r2SCAN+rVV10 gives AlInSe3 [C2/m] an energy of exfoliation of 17.3 meV/Å^2, a per-atom exfoliation energy of 44 meV per atom, an IE (monolayer) of 6.65 eV and a 1L electron affinity of 4.99 eV.
r2SCAN+rVV10 predicts that CaSeO4·2H2O [C2/c] has an energy of exfoliation of 41.9 meV/Å^2, a per-atom exfoliation energy of 58 meV per atom, an IE (monolayer) of 7.04 eV, a 1L electron affinity of 1.96 eV and a layer thickness between outermost atomic planes of 6.98 Å.
r2SCAN+rVV10 predicts that WO2F2 (tungsten difluoride dioxide) [Cc] has an energy of exfoliation of 24.5 meV/Å^2, a per-atom exfoliation energy of 73 meV per atom and an IE (monolayer) of 9.14 eV.
r2SCAN+rVV10 predicts that CoNiTe4 [P2/m] has an energy of exfoliation of 35.8 meV/Å^2, a per-atom exfoliation energy of 151 meV per atom, a monolayer DOS at EF of 0.29 per eV per atom, a monolayer work function of 5.03 eV and a layer thickness between outermost atomic planes of 2.86 Å.
r2SCAN+rVV10 predicts that PdGeSe4 [P2/m] has an energy of exfoliation of 19.1 meV/Å^2, a per-atom exfoliation energy of 72 meV per atom, an exfoliation energy relative to a lower-energy bulk stacking of 24.3 meV/Å^2 and an IE (monolayer) of 5.81 eV.
r2SCAN+rVV10 gives MoTe2 (molybdenum ditelluride) [P-6m2] an energy of exfoliation of 20.0 meV/Å^2, a per-atom exfoliation energy of 72 meV per atom, an exfoliation energy relative to a lower-energy bulk stacking of 22.8 meV/Å^2 and an IE (monolayer) of 5.08 eV.
r2SCAN+rVV10 predicts that SmOBr (samarium oxybromide) [P4/nmm] (remark: 4f levels left out) has an energy of exfoliation of 19.8 meV/Å^2, a per-atom exfoliation energy of 51 meV per atom, an IE (monolayer) of 7.50 eV and a 1L electron affinity of 2.19 eV.
r2SCAN+rVV10 predicts that RuOCl2 [Immm] has an energy of exfoliation of 17.6 meV/Å^2, a per-atom exfoliation energy of 57 meV per atom, an IE (monolayer) of 6.35 eV and a 1L electron affinity of 5.45 eV.
r2SCAN+rVV10 gives NbCrTe5 [P2_1/m] an energy of exfoliation of 24.5 meV/Å^2, a per-atom exfoliation energy of 75 meV per atom, a monolayer work function of 4.48 eV, a layer thickness between outermost atomic planes of 8.40 Å and a d_interlayer (bulk) of 9.02 Å.
r2SCAN+rVV10 predicts that Zr2SbSe2 [R-3m] has an energy of exfoliation of 20.9 meV/Å^2, a per-atom exfoliation energy of 55 meV per atom, a monolayer DOS at EF of 0.53 per eV per atom, a monolayer work function of 4.87 eV and a layer thickness between outermost atomic planes of 6.63 Å.
r2SCAN+rVV10 gives ZrSe2 (zirconium diselenide) [P-6m2] (layer: kind 1 of 3) an energy of exfoliation of 16.7 meV/Å^2, a per-atom exfoliation energy of 67 meV per atom, an exfoliation energy relative to a lower-energy bulk stacking of 17.8 meV/Å^2 and an IE (monolayer) of 6.66 eV.
r2SCAN+rVV10 gives Li2TeBr6 [P-31m] an energy of exfoliation of 11.7 meV/Å^2, a per-atom exfoliation energy of 51 meV per atom and an exfoliation energy relative to a lower-energy bulk stacking of 12.1 meV/Å^2.
r2SCAN+rVV10 predicts that HgPb2O2I2 [C2/m] has an energy of exfoliation of 24.9 meV/Å^2, a per-atom exfoliation energy of 88 meV per atom and an IE (monolayer) of 6.04 eV.
r2SCAN+rVV10 predicts that In3TeBr7 [Cm] has an energy of exfoliation of 11.8 meV/Å^2, a per-atom exfoliation energy of 58 meV per atom, a ΔV_vac across the monolayer of 0.18 eV and a layer thickness between outermost atomic planes of 3.42 Å.
r2SCAN+rVV10 predicts that RhMgF6 [C2/m] has an energy of exfoliation of 18.5 meV/Å^2, a per-atom exfoliation energy of 54 meV per atom, an IE (monolayer) of 8.51 eV and a 1L electron affinity of 7.95 eV.
r2SCAN+rVV10 predicts that AlSe (aluminum monoselenide) [R-3m] has an energy of exfoliation of 14.5 meV/Å^2, a per-atom exfoliation energy of 44 meV per atom, an IE (monolayer) of 6.03 eV and a 1L electron affinity of 3.62 eV.
r2SCAN+rVV10 predicts that Ga2Zn2Sr2Ba [R-3m] has an energy of exfoliation of 36.7 meV/Å^2, a per-atom exfoliation energy of 90 meV per atom, a monolayer DOS at EF of 0.51 per eV per atom, a monolayer work function of 2.49 eV and a layer thickness between outermost atomic planes of 8.67 Å.
r2SCAN+rVV10 gives Y2Te5O13 [P-1] an energy of exfoliation of 46.8 meV/Å^2, a per-atom exfoliation energy of 67 meV per atom and an IE (monolayer) of 5.85 eV.
r2SCAN+rVV10 gives Pu3CaBr8 [R-3m] an energy of exfoliation of 11.5 meV/Å^2, a per-atom exfoliation energy of 62 meV per atom, a monolayer work function of 3.23 eV and a net magnetic moment of the monolayer of 18 μB per formula unit.
r2SCAN+rVV10 predicts that Ba2Pt2Al [R-3m] has an energy of exfoliation of 33.9 meV/Å^2, a per-atom exfoliation energy of 111 meV per atom, an exfoliation energy relative to a lower-energy bulk stacking of 35.4 meV/Å^2, a monolayer DOS at EF of 0.84 per eV per atom and a monolayer work function of 2.82 eV.
r2SCAN+rVV10 gives MgGe2Br6 [C2/m] an energy of exfoliation of 12.0 meV/Å^2, a per-atom exfoliation energy of 54 meV per atom, an IE (monolayer) of 6.55 eV and a 1L electron affinity of 3.63 eV.
r2SCAN+rVV10 predicts that Pd4Te3Br4 [P-1] has an energy of exfoliation of 20.6 meV/Å^2, a per-atom exfoliation energy of 81 meV per atom and an IE (monolayer) of 6.25 eV.
r2SCAN+rVV10 predicts that WSe2 (tungsten diselenide) [P6_3/mmc] has an energy of exfoliation of 22.8 meV/Å^2, a per-atom exfoliation energy of 72 meV per atom, an IE (monolayer) of 5.35 eV and a 1L electron affinity of 3.65 eV.
r2SCAN+rVV10 gives Ta2PdSe4S2 [C2/m] an energy of exfoliation of 21.5 meV/Å^2, a per-atom exfoliation energy of 75 meV per atom, a monolayer DOS at EF of 0.15 per eV per atom, a monolayer band overlap of 0.35 eV and a monolayer work function of 5.25 eV.
r2SCAN+rVV10 gives SrBi2Ta2O9 (SBT) [Cmc2_1] an energy of exfoliation of 34.4 meV/Å^2, a per-atom exfoliation energy of 37 meV per atom, an E_exf (unrelaxed layer) of 44.6 meV/Å^2 and an IE (monolayer) of 5.06 eV.
r2SCAN+rVV10 predicts that ReRbH2Cl8 [P-1] has an energy of exfoliation of 10.8 meV/Å^2, a per-atom exfoliation energy of 47 meV per atom and an IE (monolayer) of 6.71 eV.
r2SCAN+U+rVV10 gives CrYBr6 [C2] an energy of exfoliation of 11.6 meV/Å^2, a per-atom exfoliation energy of 57 meV per atom, an IE (monolayer) of 7.50 eV and a 1L electron affinity of 5.02 eV.
r2SCAN+U+rVV10 gives TlMnGe2Cl8 [P-1] an energy of exfoliation of 14.0 meV/Å^2, a per-atom exfoliation energy of 55 meV per atom and an IE (monolayer) of 6.91 eV.
r2SCAN+rVV10 predicts that TaTe5 [Cmcm] has an energy of exfoliation of 18.1 meV/Å^2, a per-atom exfoliation energy of 80 meV per atom, a monolayer DOS at EF of 0.28 per eV per atom, a monolayer work function of 4.15 eV and a layer thickness between outermost atomic planes of 4.76 Å.
r2SCAN+rVV10 gives K2TiO6H6 [R-3] an energy of exfoliation of 16.2 meV/Å^2, a per-atom exfoliation energy of 38 meV per atom, an E_exf (unrelaxed layer) of 28.2 meV/Å^2, an exfoliation energy relative to a lower-energy bulk stacking of 26.7 meV/Å^2 and an IE (monolayer) of 5.81 eV.
r2SCAN+rVV10 gives ScHf3Se8 [C2/m] an energy of exfoliation of 18.2 meV/Å^2, a per-atom exfoliation energy of 74 meV per atom, an exfoliation energy relative to a lower-energy bulk stacking of 21.0 meV/Å^2, a monolayer DOS at EF of 0.22 per eV per atom and a monolayer work function of 6.49 eV.
r2SCAN+rVV10 predicts that Hf2PS2 [R-3m] has an energy of exfoliation of 20.8 meV/Å^2, a per-atom exfoliation energy of 48 meV per atom, a monolayer DOS at EF of 0.26 per eV per atom, a monolayer work function of 5.36 eV and a layer thickness between outermost atomic planes of 5.95 Å.